DFT results

| crystal | symmetry | case | functional | total magnetic moment per cell [μ_B] | highest spin moment of any atom [μ_B] |
|---|---|---|---|---|---|
| InAsO4 | Cmcm | Pb substituting for In, 1 in 8 | r2SCAN | 0.999 | 0.203 |